Relaxed structures from a DFT study of Se on Si's site next to interstitial Ni in Si (Fd-3m)

They can include metastable forms and reference structures, such as a clean host or a free molecule. Learned potentials proposed many of the starting structures, and made any amorphous part.

A periodic cell (NiSeSi255, charge +2), relaxed in HSE06:
257
Lattice="-10.8781 10.8781 10.8781 10.8781 -10.8781 10.8781 10.8781 10.8781 -10.8781" pbc="T T T"
Ni 11.379 10.203 -8.658
Si 9.406 6.687 -6.687
Si 13.627 8.109 -5.425
Si 8.137 8.2 -5.418
Si 4.076 4.078 -4.078
Si 14.959 4.077 -4.078
Si 6.793 6.787 -4.074
Si 12.235 6.796 -4.059
Si 9.521 9.522 -4.052
Si 6.798 12.24 -4.079
Si 4.081 14.956 -4.082
Si 10.882 2.713 -2.714
Si 16.319 2.717 -2.718
Si 2.721 5.442 -2.72
Si 8.16 5.439 -2.714
Si 13.604 5.431 -2.711
Si 5.439 8.164 -2.72
Si 10.88 8.158 -2.703
Si 8.151 10.887 -2.709
Si 5.438 13.599 -2.719
Si 9.515 1.358 -1.357
Si 14.955 1.361 -1.362
Si 6.797 4.078 -1.357
Si 12.236 4.077 -1.356
Si 4.08 6.799 -1.361
Si 9.517 6.796 -1.352
Si 6.799 9.516 -1.356
Si 4.084 12.23 -1.365
Si 4.079 17.667 -1.36
Si 10.878 0.001 0.001
Si 16.311 -0.001 0.001
Si 2.744 2.725 -0.025
Si 8.159 2.722 0.001
Si 13.597 2.717 0.002
Si 0.002 5.447 -0.002
Si 5.439 5.442 -0.002
Si 10.879 5.437 0.004
Si 2.721 8.161 -0.002
Si 8.158 8.158 0.003
Si 5.439 10.876 0.002
Si 2.722 13.583 -0.003
Si 4.095 14.936 1.345
Si 1.453 17.552 1.265
Si 9.52 -1.36 1.359
Si 14.948 -1.355 1.359
Si 1.359 1.42 1.36
Si 6.801 1.361 1.362
Si 12.235 1.36 1.359
Si 17.651 1.384 1.351
Si 4.08 4.084 1.361
Si 9.518 4.079 1.362
Si 14.95 4.086 1.356
Si 1.36 6.805 1.359
Si 6.798 6.798 1.361
Si 12.235 6.8 1.361
Si 4.081 9.516 1.359
Si 9.518 9.518 1.361
Si 1.363 12.225 1.356
Si 6.801 12.234 1.359
Si -1.359 14.929 1.36
Si 10.877 -2.719 2.72
Si 2.784 0.031 2.685
Si 8.163 0.001 2.717
Si 13.592 0.002 2.722
Si 18.995 0.038 2.745
Si 5.442 2.727 2.717
Si 10.877 2.719 2.718
Si 16.303 2.733 2.727
Si -0.007 2.761 2.726
Si 2.721 5.448 2.717
Si 8.159 5.441 2.719
Si 13.594 5.441 2.719
Si -2.727 5.454 2.725
Si -0.001 8.161 2.72
Si 5.44 8.16 2.719
Si 10.877 8.159 2.72
Si 2.722 10.873 2.721
Si 8.16 10.877 2.72
Si 0.001 13.576 2.718
Si 5.446 13.588 2.725
Si 2.751 16.276 2.744
Se 0.006 18.888 2.709
Si 9.518 -4.078 4.079
Si 6.805 -1.355 4.08
Si 12.236 -1.361 4.079
Si 17.649 -1.356 4.076
Si -1.357 1.383 4.076
Si 4.079 1.397 4.106
Si 9.52 1.359 4.078
Si 14.949 1.364 4.08
Si 1.36 4.105 4.088
Si 6.802 4.083 4.081
Si 12.237 4.078 4.075
Si -1.364 6.808 4.083
Si 4.082 6.802 4.079
Si 9.518 6.801 4.079
Si 1.361 9.516 4.079
Si 6.799 9.519 4.078
Si -1.362 12.225 4.081
Si 4.081 12.232 4.08
Si -4.091 14.942 4.092
Si 1.359 14.929 4.078
Si 1.49 -1.235 4.215
Si 10.878 -5.438 5.438
Si 16.311 -5.439 5.437
Si 8.16 -2.718 5.44
Si 13.594 -2.72 5.439
Si 5.437 0.002 5.434
Si 10.877 -0.001 5.437
Si 16.306 0.009 5.446
Si -2.726 2.73 5.445
Si 8.158 2.716 5.435
Si 13.593 2.722 5.441
Si -5.442 5.443 5.44
Si 5.439 5.442 5.437
Si 10.876 5.435 5.432
Si -0.006 5.454 5.446
Si -2.724 8.163 5.443
Si 2.722 8.158 5.44
Si 8.157 8.16 5.437
Si 0.002 10.872 5.44
Si 5.442 10.875 5.442
Si -2.719 13.586 5.438
Si 2.726 13.586 5.448
Si -0.026 0.038 5.48
Si 2.707 2.744 5.451
Si 0.029 16.287 5.465
Si 9.516 -6.796 6.796
Si 6.801 -4.077 6.798
Si 12.236 -4.08 6.799
Si 4.081 -1.352 6.801
Si 9.519 -1.359 6.798
Si 14.953 -1.362 6.798
Si 1.368 1.384 6.825
Si 6.798 1.361 6.797
Si 12.238 1.355 6.795
Si -1.36 4.086 6.801
Si 4.083 4.09 6.806
Si 9.519 4.075 6.792
Si -4.082 6.798 6.801
Si 1.361 6.805 6.802
Si 6.799 6.802 6.796
Si 12.242 6.791 6.784
Si -1.359 9.517 6.799
Si 4.08 9.519 6.8
Si 9.517 9.524 6.792
Si -4.08 12.232 6.799
Si 1.358 12.232 6.801
Si 6.8 12.239 6.799
Si -1.373 14.942 6.81
Si 8.152 5.429 8.147
Si 10.881 8.153 8.132
Si 10.88 -8.151 8.155
Si 8.16 -5.437 8.158
Si 5.438 -2.722 8.159
Si 10.878 -2.719 8.157
Si 2.718 0 8.165
Si 8.155 -0.003 8.155
Si 13.595 -0.002 8.158
Si -0.009 2.734 8.173
Si 5.437 2.718 8.156
Si 10.872 2.71 8.151
Si -2.721 5.443 8.16
Si 2.717 5.444 8.162
Si 13.597 5.438 8.152
Si -5.441 8.161 8.16
Si 0 8.161 8.16
Si 5.438 8.156 8.158
Si -2.715 10.878 8.156
Si 2.72 10.875 8.16
Si 8.163 10.88 8.16
Si -5.434 13.6 8.153
Si 9.492 -9.482 9.518
Si 6.791 -6.788 9.514
Si 12.236 -6.795 9.517
Si 4.076 -4.075 9.521
Si 9.518 -4.076 9.515
Si 1.36 -1.355 9.528
Si 6.797 -1.359 9.516
Si 12.238 -1.362 9.516
Si -1.361 1.364 9.526
Si 4.081 1.361 9.521
Si 9.517 1.354 9.516
Si -4.077 4.078 9.516
Si 1.363 4.086 9.525
Si 6.797 4.077 9.517
Si 12.252 4.058 9.501
Si -1.356 6.798 9.517
Si 4.076 6.803 9.521
Si 9.53 6.788 9.489
Si -4.069 9.513 9.513
Si 1.358 9.52 9.519
Si 6.796 9.526 9.515
Si -6.787 12.228 9.506
Si 10.853 5.397 10.846
Si 8.144 8.11 10.847
Si 8.146 -8.135 10.89
Si 5.435 -5.434 10.88
Si 2.718 -2.719 10.882
Si 8.157 -2.72 10.875
Si -0.003 0.002 10.883
Si 5.437 -0.003 10.877
Si 10.876 -0.006 10.875
Si -2.722 2.722 10.883
Si 2.717 2.717 10.878
Si 8.15 2.708 10.871
Si -5.433 5.438 10.878
Si 0 5.441 10.881
Si 5.43 5.431 10.872
Si -8.15 8.189 10.869
Si -2.712 8.157 10.876
Si 2.715 8.159 10.879
Si -5.42 10.88 10.866
Si 9.382 9.641 12.109
Si 9.509 -6.773 12.237
Si 6.795 -4.073 12.236
Si 4.078 -1.358 12.239
Si 9.517 -1.362 12.235
Si 1.359 1.36 12.24
Si 6.796 1.353 12.239
Si -1.357 4.078 12.238
Si 4.074 4.077 12.239
Si -4.065 6.791 12.233
Si 1.358 6.8 12.24
Si 6.778 6.796 12.24
Si -6.76 9.512 12.231
Si 5.437 -2.717 13.597
Si 2.718 0.001 13.597
Si 8.157 -0.006 13.595
Si 0.001 2.719 13.598
Si 5.433 2.713 13.593
Si -2.713 5.435 13.6
Si 2.715 5.437 13.596
Si 8.132 5.408 13.569
Si -5.413 8.153 13.594
Si 5.422 8.158 13.596
Si -6.77 6.788 14.945
Si 6.796 -6.792 14.957
Si 4.08 -4.081 14.953
Si 1.36 -1.36 14.955
Si 6.798 -1.361 14.956
Si -1.359 1.36 14.955
Si 4.076 1.358 14.96
Si -4.073 4.075 14.956
Si 1.357 4.079 14.957
Si 4.071 6.796 14.958
Si 2.721 -2.721 16.309
Si 0.002 0.001 16.312
Si 5.441 0 16.312
Si -2.716 2.716 16.318
Si 2.718 2.722 16.316
Si -5.428 5.429 16.323
Si 4.084 -1.365 17.666
Si 1.356 1.361 17.674
Si 2.731 0.002 19.017
Si 1.366 -1.366 20.357
Si 0.034 0.031 21.693

A periodic cell (NiSeSi255, charge +1, net moment 1 μB), relaxed in HSE06:
257
Lattice="-10.8781 10.8781 10.8781 10.8781 -10.8781 10.8781 10.8781 10.8781 -10.8781" pbc="T T T"
Ni 11.366 10.349 -8.646
Si 13.611 8.124 -5.44
Si 8.143 8.178 -5.424
Si 5.434 10.884 -5.435
Si 6.794 6.792 -4.075
Si 12.233 6.794 -4.071
Si 9.518 9.52 -4.065
Si 6.8 12.242 -4.081
Si 4.079 14.957 -4.079
Si 16.319 2.718 -2.718
Si 8.161 5.437 -2.718
Si 13.599 5.433 -2.717
Si 5.437 8.161 -2.718
Si 10.879 8.158 -2.712
Si 8.154 10.884 -2.715
Si 5.439 13.598 -2.72
Si 9.516 1.352 -1.35
Si 14.958 1.359 -1.359
Si 6.799 4.079 -1.359
Si 12.236 4.076 -1.358
Si 4.078 6.801 -1.36
Si 9.518 6.796 -1.357
Si 6.799 9.517 -1.359
Si 4.083 12.232 -1.364
Si 4.075 17.673 -1.357
Si 10.879 -0.004 0.006
Si 16.316 -0.001 0.003
Si 2.748 2.738 -0.029
Si 8.158 2.721 0.002
Si 13.598 2.718 0.001
Si 0.001 5.448 -0.003
Si 5.443 5.445 -0.002
Si 10.879 5.437 0.001
Si 2.719 8.161 -0.001
Si 8.161 8.16 0
Si 13.594 8.158 0.001
Si 5.44 10.876 0
Si 2.721 13.586 -0.002
Si 20.279 -1.22 1.24
Si 1.37 1.437 1.349
Si 1.451 17.546 1.268
Si 9.519 -1.362 1.362
Si 14.953 -1.357 1.36
Si 6.799 1.362 1.363
Si 12.237 1.36 1.36
Si 17.653 1.383 1.358
Si 4.086 4.089 1.36
Si 9.518 4.08 1.361
Si 14.949 4.088 1.358
Si 1.359 6.804 1.36
Si 6.802 6.802 1.36
Si 12.234 6.8 1.36
Si 4.081 9.517 1.359
Si 9.519 9.518 1.36
Si 1.362 12.228 1.357
Si 6.804 12.231 1.359
Si 4.094 14.935 1.352
Si 10.877 -2.72 2.721
Si 2.783 0.039 2.68
Si 8.159 0.001 2.718
Si 13.596 0.002 2.721
Si 19 0.038 2.74
Si 5.444 2.731 2.719
Si 10.877 2.719 2.719
Si 16.302 2.737 2.726
Si -0.005 2.762 2.724
Si 2.721 5.448 2.718
Si 8.161 5.443 2.719
Si 13.592 5.443 2.719
Si -0.002 8.161 2.72
Si 5.442 8.16 2.719
Si 10.876 8.159 2.72
Si 2.722 10.873 2.721
Si 8.162 10.875 2.721
Si 0 13.581 2.719
Si 5.448 13.585 2.724
Si 2.747 16.275 2.738
Se -0.002 18.893 2.72
Si 9.517 -4.078 4.078
Si 6.8 -1.356 4.079
Si 12.237 -1.36 4.077
Si 17.662 -1.358 4.079
Si -1.356 1.38 4.075
Si 4.079 1.393 4.095
Si 9.518 1.359 4.078
Si 14.953 1.363 4.08
Si 1.359 4.105 4.088
Si 6.804 4.086 4.08
Si 12.237 4.078 4.077
Si -1.364 6.807 4.083
Si 4.083 6.802 4.08
Si 9.519 6.8 4.08
Si 1.362 9.516 4.08
Si 6.801 9.518 4.08
Si 12.235 9.516 4.078
Si -1.361 12.227 4.08
Si 4.083 12.23 4.081
Si 1.361 14.933 4.082
Si 1.479 -1.219 4.197
Si -1.483 17.525 4.202
Si 10.878 -5.435 5.436
Si 8.157 -2.719 5.438
Si 13.597 -2.718 5.436
Si 5.432 0.002 5.432
Si 10.876 -0.003 5.435
Si -2.723 2.733 5.442
Si 2.707 2.738 5.448
Si 8.157 2.717 5.436
Si 13.594 2.721 5.441
Si -5.443 5.443 5.441
Si 5.44 5.441 5.439
Si 10.876 5.435 5.435
Si -0.005 5.454 5.447
Si -2.724 8.163 5.443
Si 2.723 8.159 5.441
Si 8.159 8.159 5.44
Si 0.002 10.873 5.44
Si 5.444 10.875 5.443
Si -2.72 13.587 5.438
Si 2.724 13.584 5.446
Si 5.444 16.309 5.441
Si -0.021 0.038 5.475
Si 0.018 16.273 5.472
Si 9.517 -6.792 6.793
Si 14.956 -6.799 6.798
Si 6.798 -4.078 6.797
Si 12.237 -4.076 6.795
Si 4.073 -1.357 6.793
Si 9.517 -1.36 6.796
Si 14.956 -1.361 6.798
Si 1.361 1.383 6.823
Si 6.795 1.359 6.795
Si 12.237 1.353 6.793
Si -1.361 4.089 6.802
Si 4.081 4.087 6.803
Si 9.519 4.074 6.795
Si -4.083 6.8 6.801
Si 1.362 6.806 6.804
Si 6.8 6.8 6.799
Si 12.24 6.791 6.789
Si -1.359 9.517 6.8
Si 4.083 9.518 6.802
Si 9.518 9.522 6.797
Si -4.08 12.232 6.798
Si 1.359 12.23 6.804
Si 6.802 12.237 6.802
Si -1.367 14.932 6.817
Si 4.079 14.954 6.799
Si 10.873 2.706 8.149
Si 10.881 8.153 8.141
Si 10.878 -8.147 8.153
Si 8.158 -5.437 8.157
Si 13.599 -5.433 8.154
Si 5.434 -2.721 8.155
Si 10.878 -2.718 8.155
Si 2.715 -0.001 8.159
Si 8.154 -0.003 8.153
Si 13.597 -0.002 8.157
Si -0.007 2.737 8.174
Si 5.437 2.718 8.156
Si -2.722 5.443 8.162
Si 2.719 5.444 8.162
Si 8.155 5.431 8.153
Si 13.595 5.438 8.157
Si -5.442 8.16 8.16
Si 0 8.161 8.162
Si 5.442 8.157 8.163
Si -2.716 10.876 8.158
Si 2.722 10.874 8.162
Si 8.164 10.88 8.165
Si -5.434 13.6 8.153
Si 0.002 13.582 8.172
Si 9.502 -9.485 9.518
Si 6.794 -6.791 9.516
Si 12.237 -6.789 9.511
Si 4.075 -4.077 9.518
Si 9.517 -4.076 9.514
Si 1.358 -1.357 9.522
Si 6.795 -1.361 9.514
Si 12.238 -1.361 9.516
Si -1.362 1.363 9.522
Si 4.078 1.359 9.517
Si 9.516 1.352 9.514
Si -4.08 4.079 9.518
Si 1.361 4.088 9.527
Si 6.798 4.076 9.518
Si 12.245 4.057 9.503
Si -1.358 6.799 9.519
Si 4.079 6.801 9.522
Si 9.53 6.789 9.501
Si -4.072 9.514 9.514
Si 1.36 9.518 9.522
Si 6.804 9.521 9.524
Si -6.788 12.23 9.507
Si 10.859 5.397 10.85
Si 8.149 -8.14 10.89
Si 5.435 -5.435 10.878
Si 8.156 -2.719 10.874
Si -0.002 0.002 10.88
Si 5.435 -0.004 10.875
Si 10.876 -0.005 10.875
Si -2.722 2.721 10.881
Si 2.718 2.718 10.877
Si 8.151 2.706 10.873
Si -5.439 5.438 10.88
Si -0.001 5.443 10.883
Si 5.436 5.433 10.876
Si 8.159 8.124 10.864
Si -8.156 8.18 10.875
Si -2.716 8.157 10.878
Si 2.718 8.158 10.881
Si -5.424 10.879 10.868
Si 9.509 -6.774 12.238
Si 6.793 -4.072 12.235
Si 4.075 -1.36 12.237
Si 9.517 -1.362 12.235
Si 1.359 1.36 12.238
Si 6.793 1.352 12.238
Si -1.358 4.078 12.238
Si 4.077 4.076 12.239
Si 9.515 4.054 12.236
Si -4.07 6.791 12.235
Si 1.359 6.8 12.241
Si 6.79 6.794 12.242
Si -6.769 9.514 12.23
Si 8.15 -5.424 13.602
Si 5.435 -2.717 13.597
Si 2.713 -0.004 13.597
Si 8.157 -0.005 13.595
Si 0 2.719 13.598
Si 5.425 2.703 13.595
Si -2.716 5.435 13.599
Si 2.718 5.437 13.596
Si 8.125 5.395 13.579
Si -5.423 8.153 13.594
Si 5.431 8.158 13.596
Si -6.782 6.789 14.946
Si 6.794 -6.79 14.958
Si 4.078 -4.079 14.955
Si 6.797 -1.361 14.956
Si -1.359 1.359 14.957
Si 4.069 1.352 14.959
Si -4.076 4.074 14.956
Si 1.358 4.08 14.957
Si 6.78 4.054 14.964
Si 4.076 6.796 14.957
Si 2.719 -2.721 16.313
Si 0 0.001 16.316
Si 5.439 -0.002 16.313
Si -2.717 2.717 16.318
Si 2.717 2.721 16.317
Si 5.437 5.437 16.315
Si 4.083 -1.364 17.669
Si 1.356 1.362 17.676
Si 2.729 0.001 19.021
Si 1.367 -1.364 20.366
Si 0.039 0.039 21.693

A periodic cell (NiSeSi255), relaxed in r2SCAN:
257
Lattice="-10.8885 10.8885 10.8885 10.8885 -10.8885 10.8885 10.8885 10.8885 -10.8885" pbc="T T T"
Si 10.891 10.877 -10.878
Si 10.878 8.166 -8.162
Si 8.164 10.883 -8.159
Si 9.522 6.802 -6.802
Si 6.803 9.524 -6.798
Si 12.2 9.561 -6.807
Si 9.506 12.267 -6.803
Si 10.883 5.447 -5.438
Si 8.163 8.162 -5.438
Si 10.856 10.917 -5.439
Si 14.966 4.086 -4.056
Si 6.805 6.791 -4.083
Si 12.232 6.818 -4.08
Si 4.086 9.534 -4.084
Si 9.518 9.532 -4.08
Si 6.8 12.257 -4.082
Si 4.081 14.973 -4.082
Si 10.888 2.721 -2.723
Si 2.733 5.435 -2.722
Si 8.165 5.433 -2.713
Si 13.606 5.467 -2.721
Si 5.445 8.16 -2.732
Si 10.877 8.174 -2.713
Si 2.725 10.893 -2.718
Si 8.159 10.893 -2.722
Si 5.441 13.616 -2.717
Si 2.723 16.333 -2.716
Si 4.091 1.355 -1.354
Si 9.526 1.36 -1.358
Si 14.969 1.358 -1.36
Si 1.38 4.071 -1.357
Si 12.249 4.089 -1.37
Si 4.087 6.804 -1.364
Si 9.522 6.803 -1.358
Si 1.363 9.529 -1.36
Si 6.804 9.517 -1.371
Si 4.082 12.256 -1.352
Si 1.36 14.971 -1.358
Si 1.366 20.406 -1.354
Si 17.664 4.046 -1.315
Si 6.806 4.069 -1.347
Si 5.446 -0.003 0.014
Si 10.878 0.001 0.011
Si 2.733 2.719 0.01
Si 8.166 2.705 0.021
Si 13.607 2.727 -0.006
Si 19.068 2.7 0.016
Si 0.021 5.43 0.016
Si 5.446 5.445 0
Si 10.888 5.441 -0.002
Si 2.724 8.164 -0.002
Si 8.163 8.164 0
Si 5.442 10.872 -0.013
Si 10.877 10.89 0.007
Si 2.72 13.62 0.011
Si 8.165 13.608 0.001
Si 0.016 16.332 0.021
Si 14.969 4.102 1.336
Si 12.267 6.809 1.333
Si 6.813 12.219 1.339
Si 9.521 -1.367 1.38
Si 14.974 -1.361 1.361
Si 4.064 -1.343 1.373
Si 6.805 1.338 1.397
Si 17.692 1.349 1.369
Si 1.353 1.368 1.363
Si 12.249 1.363 1.361
Si -1.364 4.085 1.367
Si 4.089 4.088 1.363
Si 9.529 4.08 1.364
Si 1.371 6.806 1.368
Si 6.805 6.804 1.363
Si 4.082 9.524 1.361
Si 9.525 9.522 1.362
Si 1.358 12.249 1.361
Si -1.359 14.969 1.364
Si 4.088 14.977 1.38
Si 1.383 17.692 1.397
Si 5.431 -2.71 2.725
Si 16.335 -2.722 2.724
Si 2.703 0.018 2.734
Si 13.615 0.005 2.721
Si -0.007 2.728 2.728
Si 5.443 2.731 2.727
Si 10.882 2.713 2.727
Si 16.33 2.737 2.704
Si 2.726 5.446 2.73
Si 8.169 5.445 2.723
Si 13.607 5.445 2.711
Si -0.016 8.168 2.704
Si 5.443 8.163 2.724
Si 10.902 8.159 2.705
Si 2.716 10.883 2.721
Si 8.167 10.875 2.723
Si 0.008 13.616 2.727
Si 5.445 13.564 2.686
Si -2.724 16.329 2.723
Si 8.151 -0.043 2.782
Si 2.764 16.347 2.781
Si 6.812 14.901 4.039
Si 14.977 -4.084 4.085
Si 12.259 -1.362 4.079
Si 4.048 1.409 4.081
Si 9.52 1.352 4.099
Si 14.975 1.372 4.074
Si 1.343 4.104 4.085
Si 6.807 4.088 4.086
Si 12.248 4.081 4.079
Si -1.373 6.814 4.075
Si 4.085 6.806 4.091
Si 9.539 6.805 4.074
Si 1.348 9.523 4.074
Si 6.805 9.521 4.085
Si -1.361 12.25 4.079
Si 4.083 12.239 4.079
Si 9.544 12.223 4.083
Si 1.369 14.978 4.099
Si 4.073 -3.968 4.166
Si 6.689 -1.352 4.167
Si 8.248 -2.686 5.377
Si 13.618 -2.72 5.444
Si 10.889 -0.011 5.446
Si 16.332 0.009 5.441
Si -2.74 2.74 5.443
Si 13.61 2.723 5.441
Si 2.692 2.753 5.45
Si 10.892 5.444 5.443
Si -0.019 5.461 5.443
Si -2.728 8.171 5.441
Si 2.712 8.166 5.441
Si 8.176 8.162 5.439
Si -5.438 10.88 5.441
Si -0.002 10.888 5.441
Si 5.441 10.88 5.444
Si 10.908 10.865 5.44
Si -2.723 13.606 5.443
Si 2.732 13.609 5.446
Si 8.187 13.576 5.442
Si -5.441 16.322 5.439
Si 5.407 16.251 5.378
Si 2.654 -2.636 5.479
Si 5.357 0.067 5.479
Si 8.162 2.727 5.45
Si 5.448 5.446 5.451
Ni 6.037 -3.314 5.694
Se 7.602 -4.882 6.287
Si 12.267 -4.095 6.801
Si 9.523 -1.356 6.832
Si 3.975 -1.253 6.848
Si 1.305 1.416 6.805
Si 6.791 1.378 6.808
Si 12.25 1.358 6.806
Si -1.389 4.11 6.805
Si 4.078 4.091 6.808
Si 9.53 4.085 6.806
Si -4.088 6.809 6.804
Si 1.352 6.81 6.807
Si 6.818 6.804 6.805
Si 12.255 6.803 6.805
Si -6.787 9.508 6.803
Si -1.364 9.529 6.806
Si 4.075 9.524 6.805
Si 9.537 9.518 6.805
Si -4.082 12.243 6.805
Si 1.363 12.248 6.806
Si 6.816 12.231 6.801
Si -6.797 14.961 6.804
Si -1.364 14.968 6.806
Si 5.424 -2.703 7.911
Si 10.905 -2.731 8.159
Si 8.142 0.003 8.167
Si 2.634 0.087 8.188
Si 5.435 2.732 8.175
Si 10.888 2.721 8.165
Si -0.038 2.758 8.166
Si 8.176 5.445 8.175
Si -2.738 5.459 8.173
Si 2.717 5.45 8.166
Si -5.439 8.159 8.173
Si -0.006 8.169 8.171
Si 5.449 8.165 8.156
Si 10.895 8.16 8.171
Si -8.133 10.854 8.176
Si -2.724 10.886 8.172
Si 2.717 10.885 8.171
Si 8.174 10.876 8.167
Si -5.439 13.603 8.17
Si 5.452 13.592 8.159
Si 8.371 -5.65 8.36
Si 4.131 -4.018 9.417
Si 6.739 -1.41 9.417
Si 1.347 -1.348 9.535
Si -1.366 1.365 9.526
Si 4.068 1.374 9.535
Si 9.521 1.36 9.519
Si -4.087 4.087 9.536
Si 1.356 4.087 9.526
Si 6.807 4.087 9.53
Si -6.804 6.805 9.537
Si -1.366 6.808 9.536
Si 4.092 6.806 9.517
Si 9.54 6.803 9.541
Si -4.084 9.525 9.537
Si 1.354 9.527 9.536
Si 6.805 9.522 9.525
Si 9.538 12.229 9.531
Si 9.563 -4.054 9.573
Si 5.42 -5.401 10.849
Si 2.749 -2.726 10.844
Si 8.122 -2.699 10.85
Si 5.447 -0.028 10.844
Si 10.882 0.003 10.882
Si 2.719 2.732 10.896
Si 8.168 2.721 10.886
Si -5.445 5.447 10.902
Si 0.001 5.444 10.889
Si 5.446 5.447 10.888
Si -8.165 8.163 10.903
Si -2.726 8.166 10.902
Si 2.738 8.167 10.875
Si 8.164 8.163 10.888
Si 5.446 10.886 10.886
Si 6.798 -4.077 12.229
Si 4.084 -1.363 12.226
Si 9.507 -1.36 12.225
Si 6.8 1.342 12.221
Si 1.36 1.361 12.249
Si 1.39 6.797 12.228
Si -1.359 4.08 12.251
Si 4.088 4.085 12.25
Si -4.084 6.805 12.271
Si 6.805 6.804 12.251
Si 9.521 9.521 12.252
Si 8.155 -5.434 13.6
Si 5.44 -2.72 13.598
Si 2.727 -0.006 13.598
Si 8.165 0.003 13.6
Si 0.004 2.717 13.616
Si 5.45 2.707 13.593
Si -2.716 5.437 13.615
Si 2.734 5.442 13.612
Si 0.046 8.165 13.574
Si -1.292 6.797 14.927
Si 6.795 -6.794 14.963
Si 4.083 -4.085 14.962
Si 1.374 -1.374 14.96
Si 6.806 -1.362 14.962
Si 4.095 1.347 14.96
Si 1.387 4.065 14.971
Si 6.804 4.071 14.963
Si 5.438 -5.44 16.33
Si 2.729 -2.729 16.329
Si 2.745 2.701 16.329
Si 0.033 5.422 16.33
Si 1.417 1.304 17.685
Si -1.248 3.968 17.708
Si 0.088 2.633 19.074
